Calculated properties

| formula | symmetry | functional | remark | net moment [μB/atom] |
|---|---|---|---|---|
| AlMg₂SbTe₂ | Imm2 | r2SCAN+rVV10 | - | 0.00 |
| CaAs₃ | P-1 | r²SCAN | - | 0.00 |
| LiHgBF₆ | P1 | r²SCAN | - | 0.00 |
| ScRbOF₂ | P4/mmm | r²SCAN | - | 0.00 |
| ThBeGe | P63/mmc | r²SCAN | - | 0.00 |
| BaTlI₃ | P4/nmm | r2SCAN+rVV10 | - | 0.00 |
| vacancy-ordered double perovskite caesium hexachloroplatinate | - | r2SCAN+rVV10 | - | 0.00 |
| ThGe₂O₆ | R32 | r²SCAN | - | 0.00 |
| Ta₄BC₃ | Cmcm | GGA-PBEsol | - | 0.00 |
| TaKTe₂ | P6₃/mmc | r²SCAN | - | 0.00 |
| LaTcAsO | P4/nmm | r²SCAN | the magnetic order is undecided | 0.20 |
| Ag₃SCl | R3m | r2SCAN+rVV10 | - | 0.00 |
| RbSb₄F₁₃ | I4/m | HSE06+D3 | - | 0.00 |
| In₂Ca | Imma | r²SCAN | - | 0.00 |
| YSrSi₂ | Amm2 | r²SCAN | - | 0.07 |
| Ta2Mo2O11 | R-3m | r2SCAN+rVV10 | - | 0.00 |
| RbHCl2 | Pnnm | r2SCAN+rVV10 | - | 0.00 |
| RhAs2 | P21/c | r²SCAN | - | 0.00 |
| potassium selenocyanate | Pbcm | r2SCAN+rVV10 | - | 0.00 |
| Ho3Mg2Sb4 | R-3m | r²SCAN | 4f moments left out | 0.00 |
| beta-MnO2 | P42/mnm | r2SCAN+U | - | 0.00 |
| Li3(NO2)(NO3)2 | P1 | r2SCAN+D4 | - | 0.00 |
| PdAlO2 | R-3m | r²SCAN | - | 0.00 |
| Be₂NaAs₂ | I4/mmm | r2SCAN+rVV10 | - | 0.00 |
| O3-RhNaO₂ | - | r²SCAN | - | 0.00 |
| NaGaOSe | P-62m | r²SCAN | - | 0.00 |
| Cs2LiAuO2 | Fmmm | r²SCAN | - | 0.00 |
| aluminum nitride | - | HSE | - | 0.00 |
| Sn₃In₂Rh₆B₂ | P-62m | r²SCAN | - | 0.00 |
| Au2ZrAl | Fm-3m | r²SCAN | - | 0.00 |
| barium hexafluoroplatinate(IV) | R-3 | r²SCAN | - | 0.00 |
| Zn₂BiNa₃O₆ | C2/m | HSE | - | 0.00 |